Calculated properties

HSE03 predicts that the (10-10) face of Pd6Ge2As (space group P-62m, #189) (slab thickness = 11.9 Å) (remark: doubtful: it includes the strain energy of another functional's geometry) has a surface energy of 1.3 J/m².

PBEsol gives the (010) surface of Cd3SSeTe (space group Cc) (11.3 Å film) a surface energy of 0.3 J/m².

r2SCAN+SOC predicts that the (110) face of Sc3VRu4 intermetallic (space group P4/mmm, #123) (slab thickness = 10.9 Å) (remark: doubtful: it includes the strain energy of another functional's geometry) has a surface energy of 2.1 J/m².

MACE-MPA-0 (machine-learned potential) gives the (010) face of laurionite-type SrHOI (slab thickness = 10.5 Å) a surface energy of 0.5 J/m².

r²SCAN predicts that the (11-20) face of niobium gold aluminum carbide Nb4AuAlC2 (space group P-6m2, #187) (slab thickness = 6.2 Å) (remark: doubtful: the cells may differ in a second way, such as a distortion that only some of them made, so their differences needn't come from the stated change) has a surface energy of 2.5 J/m².

HSE06 gives the (001) face of Ca3Ir2Zn3 intermetallic (space group Cmcm, #63) (slab thickness = 14.8 Å) (remark: doubtful: it includes the strain energy of another functional's geometry) a surface energy of 0.8 J/m².

PBEsol gives the (110) face of Sc3PdNi2 intermetallic (space group P4/mmm, #123) (slab thickness = 8.9 Å) a surface energy of 1.4 J/m².

MACE-MPA-0 (machine-learned potential) predicts that the (110) face of hafnium titanium nitride HfTi4N5 (space group I4/mmm, #139) (slab thickness = 6.4 Å) has a surface energy of 1.4 J/m².

PBEsol+SOC gives the (10-10) face of Fe (space group P6/mmm, #191) (slab thickness = 4.5 Å) a surface energy of 2.8 J/m². When Fe (phase not stated) is measured, the mean surface energy is 1.95 J/m² (crystal-vapour).

HISS gives the (110) face of Ba5Sr4Mg intermetallic (space group P4/mmm, #123) (slab thickness = 6.1 Å) (remark: doubtful: it includes the strain energy of another functional's geometry) a surface energy of 0.3 J/m².

HSE06 predicts that the (010) surface of FeCo2B (space group Pnma) (9.8 Å film) (remark: doubtful: it includes the strain energy of another functional's geometry) has a surface energy of 2.3 J/m².

LDA gives the (100) face of barium nickel ruthenium germanide BaNiRuGe2 (space group I-4m2, #119) (slab thickness = 6.1 Å) (remark: doubtful: it includes the strain energy of another functional's geometry) a surface energy of 1.5 J/m².